First-principles data

r²SCAN run on Nb4VTe4 (niobium vanadium telluride) (P2/m, No. 10) finished: lowest optical vibration at Γ = 49 cm⁻¹, highest vibration at Γ, without the longitudinal shift = 274 cm⁻¹
r²SCAN run on Cr2CN (P63/mmc, No. 194) finished: lowest optical vibration at Γ = 161 cm⁻¹, highest vibration at Γ, without the longitudinal shift = 679 cm⁻¹